Calculated properties

Within r2SCAN, NiIr₃ (space group #123) is found to have a Ni 3d projected DOS at the Fermi level (states/eV per Ni atom) of 1.14 and an Ir 5d projected DOS at the Fermi level (states/eV per Ir atom) of 0.81.
ordered V₃Ge₀.₇₅Si₀.₂₅ (space group #47) was studied in r2SCAN, where its V 3d projected DOS at the Fermi level (states/eV per V atom) equals 1.42, its Ge 4s projected DOS at the Fermi level (states/eV per Ge atom) equals 0.015, its Ge 4p projected DOS at the Fermi level (states/eV per Ge atom) equals 0.17 and its Si 3p projected DOS at the Fermi level (states/eV per Si atom) equals 0.18.
Within r2SCAN, CaMg₃Pd₂ (space group #191) is found to have a Ca 3d projected DOS at the Fermi level (states/eV per Ca atom) of 0.44 and a Pd 4d projected DOS at the Fermi level (states/eV per Pd atom) of 0.10.
TaNb6 (space group I4/mmm) was studied in r2SCAN, where its Ta 5d projected DOS at the Fermi level (states/eV per Ta atom) equals 1.13 and its Nb 4d projected DOS at the Fermi level (states/eV per Nb atom) equals 1.17.
Within r2SCAN, Ca₅Ga₂Al (space group #140) is found to have a Ca 3d projected DOS at the Fermi level (states/eV per Ca atom) of 0.36, a Ga 4s projected DOS at the Fermi level (states/eV per Ga atom) of 0.007, a Ga 4p projected DOS at the Fermi level (states/eV per Ga atom) of 0.76 and an Al 3p projected DOS at the Fermi level (states/eV per Al atom) of 0.52.
Ca₂NiIrN₂ (space group #47) was studied in r2SCAN, where its Ca 3d projected DOS at the Fermi level (states/eV per Ca atom) equals 0.14, its Ni 3d projected DOS at the Fermi level (states/eV per Ni atom) equals 0.72, its Ir 5d projected DOS at the Fermi level (states/eV per Ir atom) equals 0.56 and its N 2p projected DOS at the Fermi level (states/eV per N atom) equals 0.29.
Within r2SCAN, BaCuZn₄ (space group #12) is found to have a Ba 5d projected DOS at the Fermi level (states/eV per Ba atom) of 1.06, a Cu 3d projected DOS at the Fermi level (states/eV per Cu atom) of 0.078 and a Zn 3d projected DOS at the Fermi level (states/eV per Zn atom) of 0.007.
CaPd4Cu2 (space group I4/mmm) was studied in r2SCAN, where its Ca 3d projected DOS at the Fermi level (states/eV per Ca atom) equals 0.13, its Pd 4d projected DOS at the Fermi level (states/eV per Pd atom) equals 0.26 and its Cu 3d projected DOS at the Fermi level (states/eV per Cu atom) equals 0.11.
Mg3ZnIn2 (space group P4/mmm) was studied in r2SCAN, where its Zn 3d projected DOS at the Fermi level (states/eV per Zn atom) equals 0.005, its In 5s projected DOS at the Fermi level (states/eV per In atom) equals 0.094 and its In 5p projected DOS at the Fermi level (states/eV per In atom) equals 0.42.
CoGaSn (space group #12) was studied in r2SCAN, where its Co 3d projected DOS at the Fermi level (states/eV per Co atom) equals 0.53, its Ga 4s projected DOS at the Fermi level (states/eV per Ga atom) equals 0.039, its Ga 4p projected DOS at the Fermi level (states/eV per Ga atom) equals 0.21, its Sn 5s projected DOS at the Fermi level (states/eV per Sn atom) equals 0.063 and its Sn 5p projected DOS at the Fermi level (states/eV per Sn atom) equals 0.16.
Within r2SCAN, Ba₃Au₂Al₂ (space group #71) is found to have a Ba 5d projected DOS at the Fermi level (states/eV per Ba atom) of 0.81, an Au 5d projected DOS at the Fermi level (states/eV per Au atom) of 0.056 and an Al 3p projected DOS at the Fermi level (states/eV per Al atom) of 0.54.
Within r2SCAN+rVV10, In₃Se (space group #65) is found to have an In 5s projected DOS at the Fermi level (states/eV per In atom) of 0.073, an In 5p projected DOS at the Fermi level (states/eV per In atom) of 0.36 and a Se 4p projected DOS at the Fermi level (states/eV per Se atom) of 0.18.
Within r2SCAN, Heusler DyCu₂In is found to have a Dy 5d projected DOS at the Fermi level (states/eV per Dy atom) of 0.64, a Cu 3d projected DOS at the Fermi level (states/eV per Cu atom) of 0.085, an In 5s projected DOS at the Fermi level (states/eV per In atom) of 0.015 and an In 5p projected DOS at the Fermi level (states/eV per In atom) of 0.32.
Within r2SCAN, α-MoSi₂ (space group #139) is found to have a Mo 4d projected DOS at the Fermi level (states/eV per Mo atom) of 0.14 and a Si 3p projected DOS at the Fermi level (states/eV per Si atom) of 0.031.
V₃CoIr₆ (space group #11) was studied in r2SCAN, where its V 3d projected DOS at the Fermi level (states/eV per V atom) equals 0.67, its Co 3d projected DOS at the Fermi level (states/eV per Co atom) equals 0.82 and its Ir 5d projected DOS at the Fermi level (states/eV per Ir atom) equals 0.37.
Within r2SCAN, Sc₃NiCu₂Zn₃ (space group #189) is found to have a Sc 3d projected DOS at the Fermi level (states/eV per Sc atom) of 1.18, a Ni 3d projected DOS at the Fermi level (states/eV per Ni atom) of 0.61, a Cu 3d projected DOS at the Fermi level (states/eV per Cu atom) of 0.092 and a Zn 3d projected DOS at the Fermi level (states/eV per Zn atom) of 0.013.
Within r2SCAN, HfMnCo₂ (space group #225) is found to have a Hf 5d projected DOS at the Fermi level (states/eV per Hf atom) of 0.38, a Mn 3d projected DOS at the Fermi level (states/eV per Mn atom) of 0.22 and a Co 3d projected DOS at the Fermi level (states/eV per Co atom) of 0.18.
Within r2SCAN, Au₄Ga₃Sn (space group #25) is found to have an Au 5d projected DOS at the Fermi level (states/eV per Au atom) of 0.073, a Ga 4s projected DOS at the Fermi level (states/eV per Ga atom) of 0.091, a Ga 4p projected DOS at the Fermi level (states/eV per Ga atom) of 0.31, a Sn 5s projected DOS at the Fermi level (states/eV per Sn atom) of 0.084 and a Sn 5p projected DOS at the Fermi level (states/eV per Sn atom) of 0.35.
Ti₅Rh₆Au (space group #71) was studied in r2SCAN, where its Ti 3d projected DOS at the Fermi level (states/eV per Ti atom) equals 0.87, its Rh 4d projected DOS at the Fermi level (states/eV per Rh atom) equals 0.40 and its Au 5d projected DOS at the Fermi level (states/eV per Au atom) equals 0.15.
Y₃Ru₂Ag (space group #123) was studied in r2SCAN, where its Y 4d projected DOS at the Fermi level (states/eV per Y atom) equals 0.41, its Ru 4d projected DOS at the Fermi level (states/eV per Ru atom) equals 0.40 and its Ag 4d projected DOS at the Fermi level (states/eV per Ag atom) equals 0.040.
HfZrB3 (space group Cmcm) was studied in r2SCAN, where its Hf 5d projected DOS at the Fermi level (states/eV per Hf atom) equals 0.59, its Zr 4d projected DOS at the Fermi level (states/eV per Zr atom) equals 0.29 and its B 2p projected DOS at the Fermi level (states/eV per B atom) equals 0.069.
Within r2SCAN, Mn₃Ru₄Al (space group #47) is found to have a Mn 3d projected DOS at the Fermi level (states/eV per Mn atom) of 0.37, a Ru 4d projected DOS at the Fermi level (states/eV per Ru atom) of 0.68 and an Al 3p projected DOS at the Fermi level (states/eV per Al atom) of 0.19.
Within r2SCAN, ScHf₄Zn₅ (space group #123) is found to have a Sc 3d projected DOS at the Fermi level (states/eV per Sc atom) of 1.02, a Hf 5d projected DOS at the Fermi level (states/eV per Hf atom) of 0.71 and a Zn 3d projected DOS at the Fermi level (states/eV per Zn atom) of 0.013.
MgAuIn (space group #189) was studied in r2SCAN, where its Au 5d projected DOS at the Fermi level (states/eV per Au atom) equals 0.077, its In 5s projected DOS at the Fermi level (states/eV per In atom) equals 0.15 and its In 5p projected DOS at the Fermi level (states/eV per In atom) equals 0.53.
MgPd9In2 (space group P4/mmm) was studied in r2SCAN, where its Pd 4d projected DOS at the Fermi level (states/eV per Pd atom) equals 0.90, its In 5s projected DOS at the Fermi level (states/eV per In atom) equals 0.24 and its In 5p projected DOS at the Fermi level (states/eV per In atom) equals 0.18.
Ta₂Tc (space group #139) was studied in r2SCAN, where its Ta 5d projected DOS at the Fermi level (states/eV per Ta atom) equals 0.30 and its Tc 4d projected DOS at the Fermi level (states/eV per Tc atom) equals 0.18.
Ba₂ZnSn (space group #225) was studied in r2SCAN, where its Ba 5d projected DOS at the Fermi level (states/eV per Ba atom) equals 0.034, its Zn 3d projected DOS at the Fermi level (states/eV per Zn atom) equals 0.00, its Sn 5s projected DOS at the Fermi level (states/eV per Sn atom) equals 0.009 and its Sn 5p projected DOS at the Fermi level (states/eV per Sn atom) equals 0.018.
Y₄Ir₃Ga₁₆ (space group #123) was studied in r2SCAN, where its Y 4d projected DOS at the Fermi level (states/eV per Y atom) equals 0.17, its Ir 5d projected DOS at the Fermi level (states/eV per Ir atom) equals 0.14, its Ga 4s projected DOS at the Fermi level (states/eV per Ga atom) equals 0.020 and its Ga 4p projected DOS at the Fermi level (states/eV per Ga atom) equals 0.11.
Pb₂SbAt (space group #166) was studied in r2SCAN+rVV10, where its Pb 6s projected DOS at the Fermi level (states/eV per Pb atom) equals 0.00, its Pb 6p projected DOS at the Fermi level (states/eV per Pb atom) equals 0.010, its Sb 5s projected DOS at the Fermi level (states/eV per Sb atom) equals 0.005, its Sb 5p projected DOS at the Fermi level (states/eV per Sb atom) equals 0.001 and its At 6p projected DOS at the Fermi level (states/eV per At atom) equals 0.00.
Within r2SCAN, Co₄GeN (space group #15) is found to have a Co 3d projected DOS at the Fermi level (states/eV per Co atom) of 0.65, a Ge 4s projected DOS at the Fermi level (states/eV per Ge atom) of 0.019, a Ge 4p projected DOS at the Fermi level (states/eV per Ge atom) of 0.088 and a N 2p projected DOS at the Fermi level (states/eV per N atom) of 0.099.
Within r2SCAN, Pd2CuAl (space group Fm-3m) is found to have a Pd 4d projected DOS at the Fermi level (states/eV per Pd atom) of 0.29, a Cu 3d projected DOS at the Fermi level (states/eV per Cu atom) of 0.11 and an Al 3p projected DOS at the Fermi level (states/eV per Al atom) of 0.52.
Within r2SCAN, LaMgIrIn3 (space group Pmma) is found to have a La 5d projected DOS at the Fermi level (states/eV per La atom) of 0.60, a La 4f projected DOS at the Fermi level (states/eV per La atom) of 0.087, an Ir 5d projected DOS at the Fermi level (states/eV per Ir atom) of 0.38, an In 5s projected DOS at the Fermi level (states/eV per In atom) of 0.025 and an In 5p projected DOS at the Fermi level (states/eV per In atom) of 0.38.